DFT results

tetragonal Lu2Au2In (P4/mbm, tetragonal), r2SCAN-relaxed structure | r2SCAN + SOC | ρ₀λ product along a (constant mean free path approximation): 31.2 ×10⁻¹⁶ Ω m² | resistivity–mean free path product for transport along c, constant-λ approximation: 9.00 ×10⁻¹⁶ Ω m² | resistivity times electron mean free path (same λ for all states, from the directional mean of the conductivity): 17.1 ×10⁻¹⁶ Ω m²
gas-phase ion-pair formation e⁻ + Zr(NH2)2(NMe2)2 → Zr(NH2)(NMe2)2⁺ + NH2⁻ + e⁻ | B2GP-PLYP-D3(BJ)//ωB97X-D3(BJ) (remark: not checked against measurements) | minimum energy thermochemically required for the reaction at 0 K: 8.90 eV
amorphous In-Ga oxide (In:Ga = 2:1), O atom (neighbours Ga at 1.91 Å (which has 4 O), Ga at 1.92 Å (4 O), In at 2.24 Å (6 O), In at 2.26 Å (6 O)), defect-free, quenched sample 1 | DFT-r2SCAN (remark: not checked against measurements; a learned potential made the glass) | initial-state contribution to the O 1s binding energy shift from the average over O atoms in the defect-free film: 0.89 eV
Si2H6(ads) → SiH3SiH2(ads) + H(ads) on Ru(0001) at an O precoverage of 5.9 nm⁻², 1.02 nm² of surface per periodic cell | RPBE//rev-vdW-DF2 | E_a,app (from the gas-phase reactant): -2.47 eV
gas-phase dissociation TiCp(OMe)3⁺ → TiCp(OMe)2⁺ + OCH3 | ωB97M-V//ωB97X-D3(BJ) (remark: not checked against measurements) | ΔE_diss(0 K): 1.91 eV
aqueous oxidation of the Si-H bond of Si(BH3⁻)(SiH3)(OH)-H (a cluster model of silicon with boron) by HO2⁻, multistep oxidation in 1 M etchant with 3 extra explicit solvent waters | ωB97M-V/C-PCM//B3LYP-D4 (remark: this method missed its lab check; continuum solvation is poor at so high a charge) | ΔG(separated reactants → reactant complex) at 25 °C: 16.6 kJ mol⁻¹ | Gibbs free energy of the first transition state (Si-O bond formation) relative to the separated reactants at 25 °C: 45.4 kJ mol⁻¹ | ΔG of the adduct intermediate with respect to the separate reactants at 25 °C: 41.7 kJ mol⁻¹ | Gibbs free energy of TS2 (H–O formation, Si–H and O–O cleavage, H transfer) relative to the separated reactants at 25 °C: 87.6 kJ mol⁻¹ | ΔG(separated reactants → product complex) at 25 °C: -417.8 kJ mol⁻¹
wurtzite aluminium nitride, rhenium substituting for aluminum (ReAl), neutral point defects, number density 1·10²⁰ cm⁻³ | r2SCAN + T-matrix and Boltzmann transport (remark: this method missed its lab check) | mean defect scattering rate of 2 THz phonons: 9.9 ns⁻¹ | mean defect scattering rate of 3 THz phonons: 340 ns⁻¹ | mean defect scattering rate of 4 THz phonons: 430 ns⁻¹ | mean defect scattering rate of 6 THz phonons: 170 ns⁻¹ | mean defect scattering rate of 8 THz phonons: 110 ns⁻¹ | mean defect scattering rate of 12 THz phonons: 110 ns⁻¹
slab model of the tetragonal ZrO2 (101) surface (P42/nmc, free-standing, 5 cation layers), each surface loses 1 O per 45 Å² cell and gains 2 Cl per O lost, hkl referred to a 3.6 × 3.6 × 5.2 Å cell | one-shot HSE06 on r2SCAN+rVV10 orbitals and geometries (remark: this method missed its lab check; the k-mesh can miss a band edge) | ionisation potential from the bulk valence band maximum averaged over the two faces: 9.41 eV
the gas-phase dissociative ionization e⁻ + GaF3(C2H4) → GaF3⁺ + C2H4 + 2 e⁻ | PBE0-D3(BJ)//ωB97X-D3(BJ) (remark: not checked against measurements) | minimum energy thermochemically required for the reaction at 0 K: 14.37 eV
isolated system of one neutral beryllium atom and one neutral palladium atom, lowest-energy electronic solution found, head-on encounter, energy as E_CM | scalar-relativistic ωB97M-V (remark: not checked against measurements) | r_min at 1000 eV: 0.3579 Å | r_min at 3000 eV: 0.2208 Å
gaseous IrCl2(OH)⁻, anion of: dichloro(hydroxo)iridium | ωB97M-V//ωB97X-D3(BJ) | GS spin multiplicity: 2
SiO2 (amorphous, OH surface density 4.1/nm²), etch step (*O)3SiF + CHF3(g) → (*O)2SiF2 + *OCHF2 (CHF3 breaking the Si-O back bond), 1.45 nm² slab cell, reaction at the Si with starting bonds of 1.58 Å to F and 1.60, 1.61 and 1.63 Å to O, of which the 1.63 Å one is cleaved | transition-state theory on HSE06-D3(BJ)//r2SCAN+rVV10 with a CCSD(T) cluster correction (remark: r2SCAN+rVV10 missed its lab check on barriers; one patch of a glass that a learned potential made; one site of one small amorphous model; the reference surface relaxed to a lower form; the saddle may be that of another motion; the surface is metastable, as it has a lower form) | log10 of the reaction rate per free site in s⁻¹ from the gas phase at 1 Torr and 25 °C: -35.6 | log10 of the reaction rate per free site in s⁻¹ from the gas phase at 1 Torr and 250 °C: -19.7 | log10 of the reaction rate per free site in s⁻¹ from the gas phase at 1 Torr and 600 °C: -11.0 | decadic logarithm of the barrier-crossing rate constant in s⁻¹ from the adsorbed state at 25 °C: -29.1 | decadic logarithm of the barrier-crossing rate constant in s⁻¹ from the adsorbed state at 250 °C: -11.5 | decadic logarithm of the barrier-crossing rate constant in s⁻¹ from the adsorbed state at 600 °C: -2.1
gaseous IrH3⁻, doublet, anion of: iridium trihydride | ωB97X-D3(BJ) | length of the shortest bond between central Ir and ligand H: 1.589 Å | maximum Ir–H distance (central atom to ligand): 1.751 Å | smallest ∠(H–Ir–H): 64 degrees | widest angle at iridium between two Ir–H bonds: 148 degrees
reaction TaCp(CO)3* → Ta(CO)3* + (Cp)* on Si-terminated TaSi2(10-12) | optB88-vdW//rev-vdW-DF2 (remark: the same calculation in rev-vdW-DF2 missed its lab check; the surface itself rearranges; the barrier may be far too high, as the path may not begin at the reactant's lowest pose; no saddle was found on the path) | top of the proposed energy profile, referenced to the adsorbed reactant: 1.49 eV
monoclinic gallium sesquioxide, tin at an interstitial site (Sn(i)), in the lowest-energy configuration along its migration path | DFT-PBEsol (remark: a rival form or path lies close; not checked against measurements) | lowest of the three principal elastic dipole components, charge +2, Fermi level pinned to the VBM (positive = lattice dilation): 21.0 eV | intermediate principal value of the elastic dipole tensor (positive = expansive) for charge state +2, Fermi level at the VBM: 28.2 eV | largest eigenvalue of the defect force-dipole tensor at charge +2, with the Fermi level at the valence band edge (positive when the defect expands the lattice): 31.7 eV
interstitial B at the (103)[010] symmetric tilt grain boundary in C11b MoSi2, one solute atom per 0.99 nm² | DFT-r2SCAN (remark: not checked against measurements) | E_seg at the most stable site, relative to a bulk MoSi2 interstitial site (negative = bound): -0.90 eV